DFT results

solid Co(C15H26P)(CO) (C15H26P has SMILES CCP(CC)CC[c-]1c(C)c(C)c(C)c1C), crystallizing as discrete molecules in P212121, with Z = 4 for the primitive cell | rev-vdW-DF2 | average cobalt–carbon bond length: 2.016 angstrom | average cobalt–phosphorus bond length: 2.113 angstrom | closest intermolecular O···H contact: 2.45 angstrom | minimum intermolecular H–H distance: 2.19 angstrom | closest intermolecular C···H contact: 2.78 angstrom